Computed values

At the B2GP-PLYP-D3(BJ)//ωB97X-D3(BJ) level, gaseous TiOBr (name: bromooxotitanium) (remark: not checked against measurements) shows a vertical ionisation energy (VIE) of 8.19 eV, an adiabatic ionization energy of 7.73 eV, an EA_v of 1.36 eV, an adiabatic electron affinity (AEA) of 1.49 eV and an anion VDE of 1.54 eV.

At the ωB97M-V//ωB97X-D3(BJ) level, gaseous SnCl2 (name: tin dichloride) (remark: not checked against measurements) shows a vertical ionisation energy (VIE) of 10.19 eV, an adiabatic ionization energy of 9.94 eV, an EA_v of 1.36 eV, an adiabatic electron affinity (AEA) of 1.60 eV and an anion VDE of 1.75 eV.

According to PBE0-D3(BJ)//ωB97X-D3(BJ), gaseous Cr(acac)3 (name: tris(acetylacetonato)chromium) (remark: not checked against measurements) has a vertical ionisation energy (VIE) of 7.49 eV and an EA_v of 0.39 eV.

According to ωB97M-V//ωB97X-D3(BJ), gaseous Ta(NtBu)(OH)2 (name: (tert-butylimido)dihydroxotantalum) (remark: not checked against measurements) has a vertical ionisation energy (VIE) of 7.43 eV, an adiabatic ionization energy of 6.94 eV, an EA_v of 0.78 eV, an adiabatic electron affinity (AEA) of 0.89 eV and an anion VDE of 0.97 eV.

At the r2SCAN-D4//ωB97X-D3(BJ) level, gaseous W(CO)5(NCMe) (name: (acetonitrile)pentacarbonyltungsten) (remark: not checked against measurements) shows a vertical ionisation energy (VIE) of 7.58 eV, an adiabatic ionization energy of 7.54 eV, an EA_v of 0.49 eV, an adiabatic electron affinity (optimised anion fragmented but still loosely held together) of 1.18 eV and an anion vertical detachment energy (anion consists of loosely bound fragments) of 2.85 eV.

According to CCSD(T)//ωB97X-D3(BJ), gaseous MoClI (name: chloroiodomolybdenum) (remark: not checked against measurements) has a vertical ionisation energy (VIE) of 8.37 eV, an adiabatic ionization energy of 8.32 eV and an adiabatic electron affinity (AEA) of 2.69 eV.

According to r2SCAN-D4//ωB97X-D3(BJ), gaseous Se(CF3)Cl (name: chloro(trifluoromethyl)selenium) (remark: not checked against measurements) has a vertical ionisation energy (VIE) of 9.64 eV, an adiabatic ionization energy of 9.42 eV, an EA_v of 0.75 eV, an adiabatic electron affinity (AEA) of 2.21 eV and an anion VDE of 3.47 eV.

At the ωB97M-V//ωB97X-D3(BJ) level, gaseous BCl(NH2) (name: amidochloroboron) (remark: not checked against measurements) shows a vertical ionisation energy (VIE) of 8.20 eV, an adiabatic ionization energy of 6.68 eV, an EA_v of 0.28 eV, an adiabatic electron affinity (AEA) of 0.75 eV and an anion VDE of 1.35 eV.

According to B2GP-PLYP-D3(BJ)//ωB97X-D3(BJ), gaseous PS (name: phosphorus monosulfide) (remark: not checked against measurements) has a vertical ionisation energy (VIE) of 7.91 eV, an adiabatic ionization energy of 7.89 eV, an EA_v of 1.31 eV, an adiabatic electron affinity (AEA) of 1.51 eV and an anion VDE of 1.67 eV.

At the ωB97M-V//ωB97X-D3(BJ) level, gaseous Me2SO2 (name: dimethyl sulfone) shows a vertical ionisation energy (VIE) of 10.86 eV and an adiabatic ionization energy of 10.49 eV.

According to B2GP-PLYP-D3(BJ)//ωB97X-D3(BJ), gaseous RhBr(CO) (name: bromo(carbonyl)rhodium) (remark: not checked against measurements) has a vertical ionisation energy (VIE) of 9.23 eV, an adiabatic ionization energy of 9.00 eV, an EA_v of 2.93 eV, an adiabatic electron affinity (AEA) of 3.14 eV and an anion VDE of 3.25 eV.

According to CCSD(T)//ωB97X-D3(BJ), gaseous Co(O2CH) (name: (formato)cobalt) (remark: not checked against measurements) has a vertical ionisation energy (VIE) of 7.81 eV, an adiabatic ionization energy of 7.55 eV, an EA_v of 1.10 eV and an adiabatic electron affinity (rearranged anion) of 1.32 eV.

At the ωB97M-V//ωB97X-D3(BJ) level, gaseous ZrFCl2 (name: dichlorofluorozirconium) shows a vertical ionisation energy (VIE) of 8.13 eV.

At the B2GP-PLYP-D3(BJ)//ωB97X-D3(BJ) level, gaseous Sb(NMe2)2 (name: bis(dimethylamido)antimony) (remark: not checked against measurements) shows a vertical ionisation energy (VIE) of 6.21 eV, an adiabatic ionization energy of 5.88 eV, an EA_v of 0.55 eV, an adiabatic electron affinity (AEA) of 1.04 eV and an anion VDE of 1.27 eV.

According to CCSD(T)//ωB97X-D3(BJ), gaseous nPrCOOH (name: butyric acid) has a vertical ionisation energy (VIE) of 10.71 eV.

At the B2GP-PLYP-D3(BJ)//ωB97X-D3(BJ) level, gaseous PCl2(NEt2) (name: dichloro(diethylamino)phosphine) (remark: not checked against measurements) shows a vertical ionisation energy (VIE) of 9.08 eV, an adiabatic electron affinity (AEA) of 0.82 eV and an anion VDE of 3.05 eV.